Computed values

compound  symmetry  system  theory  remark  result
cubic cobalt aluminide (CoAl)  Pm-3m, no. 221  in tension along [100], other stresses relaxed  r2SCAN  run without spin, though a magnetic state lies lower at the highest stress; past the first instability in r2SCAN  relative change in volume ΔV/V_0 under 42.5% tensile strain 15.8 %; relative change in volume ΔV/V_0 under 45% tensile strain 17.2 %; relative change in volume ΔV/V_0 under 47.5% tensile strain 18.7 %; relative change in volume ΔV/V_0 under 50% tensile strain 20.2 %; relative change in volume ΔV/V_0 under 52.5% tensile strain 21.6 %; relative change in volume ΔV/V_0 under 55% tensile strain 23.3 %
cubic zirconium nitride (ZrN)  Fm-3m, no. 225  in compression along [111], other stresses relaxed  r2SCAN  -  relative volume change at 12% compressive strain -5.0 %; relative volume change at 14% compressive strain -5.7 %; relative volume change at 16% compressive strain -6.4 %; relative volume change at 18% compressive strain -6.9 %; relative volume change at 20% compressive strain -7.2 %; relative volume change at 22% compressive strain -7.4 %
AlAs  F-43m  under a constant hydrostatic pressure of 4 GPa, in shear on (111) along [11-2], other stresses relaxed, stress and strain counted from the hydrostatic state  r2SCAN  -  volumetric strain at a shear strain of 42% -6.8 %; volumetric strain at a shear strain of 45.5% -8.0 %
tetragonal tantalum trialuminide (TaAl3)  I4/mmm, no. 139  D022 structure, under a constant hydrostatic tension of 2 GPa, in tension along [001], other stresses relaxed, stress and strain counted from the hydrostatic state  r2SCAN  past the first instability in r2SCAN  relative change in volume ΔV/V_0 under 15% tensile strain 12.2 %; relative change in volume ΔV/V_0 under 17.5% tensile strain 14.4 %; relative change in volume ΔV/V_0 under 20% tensile strain 16.5 %; relative change in volume ΔV/V_0 under 22.5% tensile strain 18.7 %; relative change in volume ΔV/V_0 under 25% tensile strain 21.0 %; relative change in volume ΔV/V_0 under 27.5% tensile strain 23.2 %
rhombohedral platinum cobalt oxide (PtCoO2)  R-3m, no. 166  delafossite structure, in tension along [10-10], other stresses relaxed  r2SCAN  -  relative change in volume ΔV/V_0 under 1% tensile strain 0.5 %; relative change in volume ΔV/V_0 under 2.5% tensile strain 1.3 %; relative change in volume ΔV/V_0 under 5% tensile strain 2.6 %; relative change in volume ΔV/V_0 under 7.5% tensile strain 4.1 %; relative change in volume ΔV/V_0 under 10% tensile strain 5.8 %; relative change in volume ΔV/V_0 under 12.5% tensile strain 7.4 %
NbAl3  I4/mmm  D022 structure, in biaxial tension in (110), equal strains in the plane, free along its normal  r2SCAN  -  volume strain ε_V at 12% in-plane biaxial strain 22.7 %
GaN  F-43m  in tension along [100], other stresses relaxed  r2SCAN  past the first instability in r2SCAN  relative change in volume ΔV/V_0 under 35% tensile strain 20.8 %; relative change in volume ΔV/V_0 under 37.5% tensile strain 23.2 %; relative change in volume ΔV/V_0 under 40% tensile strain 25.7 %; relative change in volume ΔV/V_0 under 42.5% tensile strain 27.9 %; relative change in volume ΔV/V_0 under 45% tensile strain 30.2 %; relative change in volume ΔV/V_0 under 47.5% tensile strain 32.0 %
tetragonal titanium dioxide (TiO2)  I41/amd, no. 141  anatase structure, in tension along [100], other stresses relaxed  r2SCAN  past the first instability in r2SCAN  relative change in volume ΔV/V_0 under 5% tensile strain 1.8 %; relative change in volume ΔV/V_0 under 7.5% tensile strain 3.2 %; relative change in volume ΔV/V_0 under 10% tensile strain 4.8 %; relative change in volume ΔV/V_0 under 12.5% tensile strain 6.7 %; relative change in volume ΔV/V_0 under 15% tensile strain 8.7 %; relative change in volume ΔV/V_0 under 17.5% tensile strain 10.7 %
Ru  Fm-3m  in compression along [100], other stresses relaxed  r2SCAN  run without spin, though a magnetic state lies lower at the highest stress  relative volume change at 0.8% compressive strain -0.3 %; relative volume change at 2% compressive strain -0.7 %; relative volume change at 4% compressive strain -1.3 %; relative volume change at 6% compressive strain -2.0 %; relative volume change at 8% compressive strain -2.5 %
hexagonal niobium disilicide (NbSi2)  P6222, no. 180  C40 structure, in tension along [0001], other stresses relaxed  r2SCAN  -  relative change in volume ΔV/V_0 under 1% tensile strain 0.6 %; relative change in volume ΔV/V_0 under 2.5% tensile strain 1.5 %; relative change in volume ΔV/V_0 under 5% tensile strain 3.1 %; relative change in volume ΔV/V_0 under 7.5% tensile strain 4.6 %; relative change in volume ΔV/V_0 under 10% tensile strain 6.2 %; relative change in volume ΔV/V_0 under 12.5% tensile strain 8.0 %